Compound & Symmetry & Case & Theory & Remark & Result & experimental value \\
\hline
LaSnO & P4/nmm, #129 & (101) facet & PBEsol & - & surface energy per unit area 0.69 J/m² & - \\
Li$_{16}$Tl$_{15}$Zn$_{16}$NiS$_{32}$ & P1, #1 & - & r2SCANh & - & mean atomic volume 20.9 A^3/atom & - \\
Ru$_{2}$IrO$_{6}$ & P321, #150 & (10-10) facet, slab: large & the study of adsorption in BEEF-vdW (on RPBE's structures) & - & standard deviation of the sulfur adsorption energy over the BEEF-vdW ensemble 0.15 eV & - \\
SrPd$_{4}$Au$_{8}$ & I4/mmm, #139 & - & r2SCAN & - & formation energy from the elements -0.28 eV/atom & - \\
beta-Sr$_{2}$SiO$_{4}$ & - & (001) facet & r2SCAN & - & surface energy per unit area 0.86 J/m² & - \\
PN$_{5}$S$_{3}$F$_{2}$ & R3m, #160 & interstitial hydrogen (H$_{\mathrm{i}}$) & the study of a defect (r2SCAN+rVV10, against HSE06's band edges) & - & defect formation energy for a midgap Fermi level, minimized over the allowed atomic chemical potentials 0.43 eV & - \\
TaWSe$_{4}$ & P-6m2, #187 & - & r2SCAN+D4 & the magnetic order is undecided & largest local moment 0.35 Bohr magnetons; μ$_{0M}$ 0.06 T; magnitude of the spin polarization at the Fermi level 31 %; energy by which FM order is favored over the best competing order 0.0 meV per magnetic atom & - \\
Ti$_{3}$Nb$_{2}$MoB$_{4}$ & Amm2, #38 & - & r2SCAN & - & rigidity modulus 168 GPa; Young's modulus E 404 GPa & - \\
HfCuGe & P-62m, #189 & (20-21) facet & r2SCAN & - & work function φ 4.14 eV & - \\
TmAuW$_{2}$O$_{8}$ & P2/c, #13 & - & HSE06 & 4f levels left out & calculated minimum direct band gap 3.11 eV; calculated fundamental gap including spin–orbit effects 2.83 eV & - \\
Zr2Te3 & R-3 & - & r2SCAN+rVV10 & with most of the surface rearranged & elongation of the Wulff shape 1.06; equilibrium crystal shape (ECS) flatness 1; proportion of the equilibrium particle surface occupied by the dominant facet type 38 %; weighted surface energy of the Wulff shape 0.71 J/m²; formation energy ΔE$_{f}$ for a 5 nm crystallite -0.914 eV/atom; sphericity of the equilibrium crystal shape 0.92 & - \\
B2 RuGa & Pm-3m & (110) surface & r2SCAN & - & surface energy per unit area 1.89 J/m² & - \\
Ta$_{3}$Nb$_{2}$Ge$_{4}$ & P2$_{1}$/c, #14 & - & r2SCAN & - & net magnetization 0.00 Bohr magnetons per atom & - \\
Mg3Nb6O11 & P-3m1 & gap: G0W0, wavelength: 589, thickness: 500 & r2SCAN with spin-orbit coupling, by independent particles and with the shift to G0W0's gap & rough & absorption coefficient α at λ = 589 nm (SOC included) 1.85 per μm & - \\
D022 ZrAl$_{3}$ & I4/mmm, #139 & - & r2SCAN & - & net magnetization 0.00 Bohr magnetons per atom & - \\
CuHgTe$_{2}$ & I-42d, #122 & (103) facet & r2SCAN+rVV10 & - & surface energy per unit area 0.41 J/m² & - \\
BiSb$_{2}$Te$_{3}$ & P-3m1, #164 & - & r2SCAN+rVV10 & - & mean atomic volume 33.4 A^3/atom & - \\
perovskite-type BRh3Tm & - & (111) slab & r2SCAN & - & surface energy per unit area 2.30 J/m² & - \\
Cs3 O6 Pr1 Sb2 & P-3m1 & - & r2SCAN & - & mean atomic volume 23.4 A^3/atom & - \\
Ca$_{4}$BiBr$_{5}$ & C2/m, #12 & - & HSE06 & - & calculated E$_{g}$ 1.80 eV & - \\
MgB12 & Fm-3m & - & r2SCAN & - & crystal density 2.50 g/cm³; formation energy ΔE$_{cp}$ relative to the most competing phases 90 meV per atom; energy of cohesion 5.86 eV/atom & MgB12 (phase not stated): density 2.44 g/cm³ (pycnometry) \\
Sn$_{2}$GeSi & I-42d, #122 & - & evGW0 from r2SCAN & - & smallest direct gap from eigenvalue self-consistent GW0 0.57 eV & - \\
AgHC$_{2}$O$_{2}$ & P2$_{1}$/c, #14 & (010) facet, slab: large & the study of adsorption in HSE06+D4 (starting from r2SCAN+rVV10's structures) & - & HSE06-D4 adsorption energy of CO -0.37 eV & - \\
ikunolite (Bi$_{4}$S$_{3}$) & R-3m, #166 & - & r2SCAN & - & rigidity modulus 12 GPa; Young's modulus E 30 GPa & - \\